Calculated properties

Li4BeTeI4 in P3m1
functional: r2SCAN
density: 4.28 g/cm3
decomposition energy (negative if stable): 69 meV per atom
cohesive energy (E_coh): 2.88 eV atom⁻¹

Al4CaLi in No. 216
functional: r2SCAN
formation energy: -0.2 eV atom⁻¹

Hg2TeS in No. 154
functional: HSE06 under pressure (with r²SCAN+rVV10's cells and pressures)
HSE06 band gap volume deformation potential: 4.68 eV
HSE06 volume deformation potential of the minimum direct band gap: 4.68 eV

V2Cs3Cl9 in No. 194
functional: r²SCAN+U
density: 3.24 g/cm3
decomposition energy (negative if stable): -30 meV per atom